First-principles data

amorphous InGaZnO4, Ga atom (with a share of the trapped electrons; neighbours O at 1.88, 1.88, 1.90, 2.07 and 2.09 Å; nearest metal In at 2.93 Å; 2.24 Å from the defect) at an O vacancy (charge 0; the missing O was bonded to 3 In and 1 Ga; nearest metals In at 1.7 Å, In at 2.2 Å, Ga at 2.2 Å, In at 2.3 Å and Ga at 3.5 Å) by LAK ΔSCF on r2SCAN geometries (remark: not checked against measurements; a learned potential made the glass; it may ionize in a larger cell) -> core-level Ga 2p binding-energy shift (relative to its element's mean in the defect-free film) -0.36 eV
beta-Ga2O3, C replacing O (CO), charge -2, on the O site with 4 Ga at 1.87 to 2.07 Å, atom: Ga with 1 C at 1.92 Å and 5 O at 1.97 to 2.32 Å, 1.9 Å from the defect by HSE06 ΔSCF on r2SCAN geometries (remark: such values missed their lab check, which had only other elements) -> core-level Ga 2p binding-energy shift (relative to the same site in the perfect crystal) -1.63 eV, core-level Ga 2p binding-energy shift (relative to the mean over Ga's sites in the perfect crystal) -1.68 eV